{"formula": "Hf3Zn3N", "sg": "Fd-3m, cubic", "case": "Ge at the Zn position (6-fold site), substituted fraction x = 1/12", "xc": "TM", "DOS within ~0.4 eV of EF [states/eV per atom]": 0.555}
{"formula": "TaMoReS6", "sg": "Cm", "case": "sheet, 2 layers", "xc": "HSE06+D3", "cleaving energy [J m⁻²]": 0.4}
{"formula": "Ti4WCo3", "sg": "P4/mmm", "case": "(110) surface, 6.4 Å film", "xc": "DFT-HSE06", "DOS within ~0.2 eV of EF [states/eV per atom]": 0.613}
{"formula": "Zr6RuIn", "sg": "R-3, rhombohedral", "xc": "DFT-r2SCAN", "atomic volume [Å^3/atom]": 22}
{"formula": "La2Pt2SiGe3", "sg": "Amm2", "xc": "DFT-r2SCAN", "isotropic aggregate VS [km/s]": 2.343, "Debye temperature (elastic) [K]": 283.2}
{"formula": "CoNi2Al4", "sg": "R-3m, rhombohedral", "case": "Au at the Ni position, substituted fraction x = 1/8", "xc": "DFT-PBEsol", "substitutional energy [eV]": 0.8}
{"formula": "La3GeSe2", "sg": "C2/m, monoclinic", "case": "Sb at the Ge position, substituted fraction x = 1/5", "xc": "DFT-HSE06", "DOS within ~0.4 eV of EF [states/eV per atom]": 0.309}
{"formula": "HfZrAsP", "sg": "P6_3mc, hexagonal", "case": "Se at the P position, substituted fraction x = 1/8", "xc": "r2SCAN+SOC", "remark": "doubtful: it includes the strain energy of another functional's geometry", "substitutional energy [eV]": 0.8}
{"formula": "low-pressure Mg3BN3", "case": "Se at the N position (5-fold site), substituted fraction x = 1/24", "xc": "DFT-r2SCAN", "cell length a [Å]": 3.597, "lattice parameter c [Å]": 16.05, "average distance from the impurity site to the 5 nearest atoms [Å]": 2.431, "ΔV/V (per-atom volumes) [%]": 3.915}
{"formula": "Ac4CoCl5", "sg": "Immm, orthorhombic", "case": "(100)-oriented surface, 8.0 Å thick layer", "xc": "vdW-DF2", "electron affinity χ [eV]": 3.2}
{"formula": "ScCuSe2", "sg": "C2/m", "case": "(001) surface, 11.7 Å film", "xc": "DFT-HSE06", "calculated Eg^dir [eV]": 1.769}
{"formula": "In3AlN3As", "sg": "P3m1", "xc": "HSEsol", "DOS within ~0.4 eV of EF [states/eV per atom]": 0.054}
{"formula": "Pd13Te3", "sg": "Fd-3m, cubic", "case": "Cl at the Te position (site 2 of 2), substituted fraction x = 1/6", "xc": "DFT-r2SCAN", "cell length a [Å]": 12.76, "average distance from the impurity site to the 8 nearest atoms [Å]": 2.741, "ΔV/V (per-atom volumes) [%]": -0.575}
{"formula": "Be4Sn4P4BiSb3", "sg": "P1, triclinic", "xc": "SCAN+rVV10", "remark": "doubtful: the gap is so narrow that the bands may be crossed or inverted", "calculated bandgap energy [eV]": 0.1}
{"formula": "BaSe3", "sg": "P2_12_12, orthorhombic", "case": "P at the Se position (site 2 of 3), substituted fraction x = 1/24", "xc": "DFT (LDA)", "remark": "doubtful: it includes the strain energy of another functional's geometry", "substitutional energy [eV]": 1.6}
{"formula": "Mg9In2Sn", "sg": "P4/mmm", "xc": "GAM", "DOS within ~0.4 eV of EF [states/eV per atom]": 0.405}